First-principles data

compound; system; theory; remark; result
Cl substituting for Si at the metastable form of the coincidence interface of C54 TiSi2(001) with N-terminated wurtzite AlN(000-1); a single solute atom per 0.79 nm², 4:9 in-plane cell ratio, misoriented by 0.1°, AlN strained 2.5%/1.9%, shortest axis taken as a and longest as c; r2SCAN; "not checked against measurements; an idealized interface, with no sites tried inside the AlN; the clean interface may be only metastable; the conductor would break within itself first; includes a transfer of charge that parted faces wouldn't have"; surface segregation energy from a substitutional site in bulk TiSi₂ to the AlN fracture surface (negative if favorable) -1.65 eV
Ti substituting for Si at the coincidence interface of C54 TiSi2(001) with bcc Ta(110); one antisite atom per 1.18 nm², matched at 6:15 surface cells, rotated by 10.7°, Ta strained by 1.6% and 0.2%, with a the shortest axis and c the longest; r2SCAN; "not checked against measurements; an idealized interface, with no sites tried inside the Ta; the conductor would break within itself first"; free-surface segregation energy from a substitutional site in bulk TiSi2 (negative if bound) (antisite atom on the Ta fracture surface) 0.80 eV
P replacing Ti at the coherent interface between C54-TiSi₂(001) and O-terminated α-quartz SiO₂(0001); a single solute atom per 0.59 nm², 1:1 in-plane cell ratio, misoriented by 0.1°, SiO₂ strained -2.9%/-3.4%, shortest axis taken as a and longest as c; r2SCAN; "not checked against measurements; an idealized interface, with no sites tried inside the SiO2; the host has moments that may be an artifact; the conductor would break within itself first; the fracture surfaces are metastable; the bare oxygen-rich face may have a lower form"; free-surface segregation energy from a substitutional site in bulk TiSi₂ (negative if bound), solute on the TiSi₂ fracture surface -5.71 eV
C substituting for Si at the coincidence interface of C54 TiSi2(001) with Si-terminated 3C-SiC(111); a single solute atom per 0.59 nm², 3:7 in-plane cell ratio, misoriented by 10.7°, SiC strained 1.6%/1%, shortest axis taken as a and longest as c; r2SCAN; "not checked against measurements; an idealized interface, with no sites tried inside the SiC"; free-surface segregation energy from a substitutional site in bulk TiSi₂ (negative if bound), solute on the TiSi₂ fracture surface -2.89 eV